Formula, System, Functional, max. PKA displacement (E_PKA = 35.7 eV) [Å], max. PKA displacement (E_PKA = 42.8 eV) [Å], max. PKA displacement (E_PKA = 51.4 eV) [Å]
hafnium oxide (HfO2), "recoil event initiated on the hafnium sublattice, monoclinic baddeleyite structure, axes a < b < c, β = 99°, bonded to 7 O, 192-atom cell at 0 K, kicked along [-0.6 -0.44 1], 25° from pointing at a bonded neighbour, on a line that passes 0.9 Å from the O atom 2.0 Å ahead", r2SCAN molecular dynamics, 2.58, 2.91, 3.28